Simulation summary

- gas-phase oxidative addition MoCp(CO)(NO) + HCl → MoHCpCl(CO)(NO): ωB97X-D3(BJ) Cl-H distance (broken bond, in the product) 3.85 Å, Cl-H Mayer bond order (broken bond, in the product) 0.00, Mo-Cl distance (new bond in the product) 2.43 Å, Mo-Cl Mayer bond order (new bond in the product) 0.91, Mo-H distance (new bond in the product) 1.68 Å, Mo-H Mayer bond order (new bond in the product) 0.78